Calculated properties

tetragonal ZnPdBaSb₂ (P4/nmm, No. 129), (110)-oriented surface, 7.1 Å film / vdW-DF2 / work function φ: 3.6 eV
SrCa8Bi6 (R-3), (0001) surface, 14.5 Å film / vdW-DF3-opt1 / VBM depth below vacuum: 3.6 eV
monoclinic ZrSi (C2/c, No. 15) / TPSS / DOS near EF (about ±0.4 eV): 0.349 states/eV per atom
monoclinic ScSeS (P2₁, No. 4), (100)-oriented surface, 7.4 Å film / GGA-PBEsol (remark: doubtful: the cells may differ in a second way, such as a distortion that only some of them made, so their differences needn't come from the stated change) / E_vac − E_CBM: 3.7 eV